Simulation summary

- hydroxylated m-ZrO2(-111) with 4.5 bridging OH per nm², reaction O-H* + O-Zr(NEt2)3* → (O)2Zr(NEt2)2* + HNEt2 (later ligand exchange; following O-H* + Zr(NEt2)4 → O-Zr(NEt2)3* + HNEt2; the grafted Zr is bonded to two O of the surface), slab area 1.33 nm² per cell: RPBE//r2SCAN+rVV10 (remark: r2SCAN+rVV10 missed its lab check on barriers) activation energy E_a 0.67 eV, ΔE‡_rev (adsorbed products → TS) 0.56 eV
- F at the Σ11 (113)[1-10] symmetric tilt grain boundary in fcc Al, substituting for Al, 2.52 solute atoms per nm²: LAK + Landauer transport (remark: the same calculation in r2SCAN missed its lab check on pure metals' clean boundaries; may not be converged) increase in resistance-area product over the clean boundary 0.139 fΩ m², specific resistance (resistance × area) 0.499 fΩ m², mean electron reflectivity 41.4 %, area-normalised Landauer conductance, G/A 0.8281 ×10¹⁵ S/m²
- 4H-SiC, Si–As complex (Si_{C}–As_{Si}), 4H polytype, charge 0, spin 1/2, on the hexagonal site of C and the quasi-cubic site of Si, about Cs symmetry, nucleus: C with 3 Si at 1.87 to 1.88 Å and 1 As at 1.97 Å, 1.97 Å from the atom with the most spin, mean of 2 alike: HSE (remark: this charge is never the stable one) A(¹³C) principal value (smallest in magnitude) 65.2 MHz, intermediate-magnitude principal value of the ¹³C hyperfine tensor 65.6 MHz, largest-magnitude principal value of the ¹³C hyperfine tensor 94.3 MHz, part of the ¹³C hyperfine constant a_iso due to core-electron spin polarization -9.79 MHz
- reaction Cu(CH3CH(CH2)CH3)* → Cu(CH3C(CH2)CH3)* + H* on Al/Cu-terminated θ-CuAl2(101): harmonic transition-state theory on optB88-vdW//rev-vdW-DF2 (remark: the same calculation in rev-vdW-DF2 missed its lab check on barriers) 300 °C reverse rate constant per site at unit coverages, log10(k/s⁻¹) 6.0
- borophosphosilicate glass with three B and two P to 14 Si (modelled as Si28B6P4O75), reaction P-O + HCl → P-Cl + H-O of one molecule with one P-O bond, at one 1.56 Å bond picked for a low transition state, with the attacked P bonded to 4 O, and the leaving O to 1 P and 1 Si at an angle of 134° to the bond: r2SCAN+rVV10 (remark: this method missed its lab check on reaction energies; the glass is a bond-switching model) ΔE_r with respect to the isolated gas molecule and the empty glass host (exothermic if < 0) 0.63 eV
- amorphous Nb2O5, reaction Nb-O + NH3 → Nb-NH2 + H-O of one molecule with one Nb-O bond, at one 2.05 Å bond picked as typical, with the attacked Nb bonded to 7 O, and the leaving O to 2 Nb at an angle of 110° to the bond, at the transition state: r2SCAN+rVV10 (remark: a learned potential made the glass; other bonds change too; the attacked bond doesn't fully break) partial-Hessian imaginary frequency (remaining host atoms fixed) 1232 1/cm, Nb···O separation of the attacked centre and the leaving atom 2.10 Å, internuclear distance r between the attacked niobium and the nitrogen of the attacking molecule 2.41 Å, r(N_mol···H_transferred) 1.41 Å, r(leaving O···transferred H) 1.18 Å
- initially bare Rh(111), after adsorbing 1.3 F per nm², 0.75 nm² cell: r2SCAN+rVV10 (remark: from a provisional projection; its electronic state is in doubt; r2SCAN+rVV10's magnetism here may be an artefact) ICOHP_avg(F–Rh) for fcc-hollow F adatoms each bound to 3 Rh -1.31 eV, average F-Rh bond order (ICOBI) for added F at an fcc hollow site bonded to 3 Rh 0.16
- Nb (Im-3m), Y on Nb's site: PBEsol on r2SCAN geometries (remark: not checked against measurements) Y defect formation energy (reference: elemental bulk Y) 1.50 eV
- silicon (100)-(2×1) with a single bromine on each dimer atom, after 3.4 Br per nm² are replaced by fluorine, removal of one surface atom as SiF2(g), 1.18 nm^2 surface supercell: rev-vdW-DF2//r2SCAN+rVV10 (remark: not checked against measurements; an upper bound) lowest-energy removal cost among the sites examined, any ligands taken off the surface 4.15 eV
- Al-for-Mo substitution at the coincidence interface of Si-terminated 3C-SiC(111) on tetragonal MoSi2(110), solute coverage 1 atom per 0.71 nm², 4:9 coincidence cell, 0.1° rotation, SiC strained -2% and -2.3%: GGA-PBEsol (remark: the same calculation in r2SCAN missed its lab check; an idealized interface, with no sites tried inside the SiC) effect of solute on work of separation, per solute atom, Rice-Wang (positive = cohesion-enhancing, negative = embrittling), MoSi2-side fracture surface carrying the solute -1.01 eV
- α-cristobalite SiO2(101) with 2.4 trimethylsilyl-capped oxygen atoms and 2.4 OH groups per nm², band of the antisymmetric Si-C stretch of CH3 bonded to Si (mixed with the rock of CH3 bonded to Si; 3 modes per cell), supercell cross-section 1.6 nm²: rev-vdW-DF2 (remark: not checked against measurements; one of several forms of this termination; less sure, as it couples to atoms that were held) I_IR per cell (E ⊥ surface) 0.2 km/mol
- alpha-Al2O3, Y–Cl complex (Y_{Al}–Cl_{O}), defect charge +2, electron spin 1/2, point symmetry ~C1: r2SCAN on HSE06 geometries total spin population on the Al atoms -0.02 electrons, total spin population on the Cl atoms 0.00 electrons, total spin population on the O atoms 1.01 electrons, total spin population on the Y atoms 0.01 electrons
- o-HfO2 (Pca21), Si–C complex (Si_{Hf}–C_{O}), charge +1, at a 4-fold site of O, C1 symmetry, local vibrational mode: the highest of 4, an asymmetric O-C-Si stretch: RPBE at r2SCAN's lattice (remark: its lab check passed, but had no case like this) ν_harm 982 1/cm
- W_Mo substitutional defect in amorphous Mo2C, mean of the per-site values: PBEsol on r2SCAN geometries (remark: not checked against measurements; a learned potential made the glass; sites were chosen for an easy hop of the host's atom) impurity–vacancy binding energy with a neighboring V_Mo (positive values mean attraction) -0.02 eV, barrier to jump into a neighbouring Mo vacancy 0.93 eV, activation energy of the vacancy hop relative to that of Mo itself (difference in barriers minus vacancy binding) 0.15 eV
- β-Si3N4, H–vacancy complex (H_{i}–V_{N}), nitrogen site having 3 silicon neighbours, mean distance 1.73 Å, excess of spin-up over spin-down worth 0 μB at charge 0 and 1 μB at charge -1, charge -1 relaxed to a metastable form: HSE06 + one-dimensional multiphonon theory (remark: one charge is never the lowest (negative U); from an extrapolated curve; such values missed their lab check badly, and real capture can be far faster) direct multiphonon electron capture cross-section at 300 K, charge state 0 4.8e-16 cm², direct multiphonon electron capture cross-section at 150 K, charge state 0 6.6e-16 cm², direct multiphonon electron capture cross-section at 450 K, charge state 0 4e-16 cm², nonradiative electron capture coefficient at 300 K, direct multiphonon emission, for a center initially in charge state 0 6.7e-09 cm³/s, local Arrhenius activation energy of the electron-capture cross-section σ_n at about 300 K, trap charge 0 before capture -0.01 eV
- (0001)-oriented hexagonal La2O3 with a hydroxylated surface (OH coverage: 10.0 nm⁻²), band of the bend of OH bonded to three La (the higher in wavenumber of 2 such; 6 modes per cell) at the reacting site after the step O-H* + MoO2Cl2 → O-MoO2Cl* + HCl, supercell cross-section 1.2 nm²: rev-vdW-DF2 (remark: such values missed their lab check in r2SCAN+rVV10; one of several forms of this termination; the product may have lower forms) harmonic band position averaged over modes with intensities as weights 584 1/cm
- amorphous In2O3, O atom (bonded to 4 In; 3.26 Å from the defect) at an O vacancy holding one H (charge +1; as H on metal; the missing O was bonded to 4 In; nearest metals In at 2.3 Å, In at 2.4 Å, In at 2.5 Å, In at 2.6 Å and In at 3.5 Å): HSE06 on r2SCAN geometries (remark: such values missed their lab check; a learned potential made the glass) ¹⁷O quadrupole coupling C_Q (eQV_zz/h) -0.63 MHz
- in-plane N diffusion in the Σ5 (210)/[001] symmetric tilt GB of BCC Mo: GGA-PBEsol (remark: the same calculation in r2SCAN missed its lab check) N interstitial migration barrier along [1-20] 1.71 eV
- interstitial H in amorphous Sn-Zn oxide (Sn:Zn = 1:1), 155-atom sample no. 2: DD-PBE0 (remark: a learned potential made the glass; the activation energy is too high, to judge by measurements on In-Ga-Zn oxides) long-range migration barrier from the lowest-energy site, charge state +1 1.19 eV
- gas-phase conversion of BH(CH3)2 to BH2CH3 via protonolysis by H2 with release of CH4: ωB97X-D3(BJ) length of the new boron–hydrogen bond in the first reaction product 1.20 Å, BO_Mayer(B–H) of the new bond in product 1 0.98, q_Hirshfeld(B) in product 1 0.18 e, distance between the newly bonded H and C atoms in the second product 1.10 Å, BO_Mayer(H–C) of the new bond in product 2 1.00
- a-GaZnO (Ga:Zn = 1:1), Ga atom (neighbours O at 1.75, 1.76 and 1.79 Å; nearest metal Ga at 2.95 Å; 2.86 Å from the defect) at an O vacancy (charge +2; the missing O was bonded to 2 Ga and 1 Zn; nearest metals Zn at 2.0 Å, Ga at 2.2 Å, Ga at 2.9 Å, Zn at 3.3 Å and Ga at 3.5 Å): LAK ΔSCF on r2SCAN geometries (remark: not checked against measurements; a learned potential made the glass; without the cell's charged background, about 0.2 eV higher per unit of positive charge) XPS chemical shift ΔE_b of the Ga 2p level relative to its mean in the defect-free film 1.06 eV
- amorphous In-Ga-Zn oxide (In:Ga:Zn = 1:3:2), Zn atom (bonded to 4 O; 3.84 Å from the defect) at an O vacancy holding one H (charge +1; as H on metal; the missing O was bonded to 2 Ga and 2 Zn; nearest metals Zn at 1.7 Å, Ga at 1.9 Å, Ga at 2.3 Å, Zn at 2.4 Å and Ga at 3.4 Å): LAK on r2SCAN geometries (remark: such values missed their lab check; a learned potential made the glass) ⁶⁷Zn quadrupolar coupling constant C_Q 24.7 MHz
- gaseous TaCl4(Me-amd)⁻, doublet, anion of: tetrachloro(N,N'-dimethylacetamidinato)tantalum: ωB97X-D3(BJ) zero-point energy correction 3.712 eV
- short-circuited Ru(0001)/ZrO2(111)/Ru(0001) capacitor with a polar Pca2_1 film, 6 cation planes thick, hcp Ru strained to fit the film, abrupt single-domain model, polarization counted from cubic fluorite, polarized from bottom to top, with one O vacancy just above cation plane 4 from the bottom (by its place in the cubic fluorite), on a site that is fourfold in the bulk, one per 46 Å², neutral cell, planes counted from the interface that the polarization points away from: r2SCAN+rVV10 (remark: not checked against measurements) out-of-plane component of the cation–anion relative polar displacement for cation layer 1 0.16 Å, out-of-plane component of the cation–anion relative polar displacement for cation layer 2 0.19 Å, out-of-plane component of the cation–anion relative polar displacement for cation layer 3 0.18 Å, out-of-plane component of the cation–anion relative polar displacement for cation layer 4 0.18 Å, out-of-plane component of the cation–anion relative polar displacement for cation layer 5 0.21 Å, out-of-plane component of the cation–anion relative polar displacement for cation layer 6 0.26 Å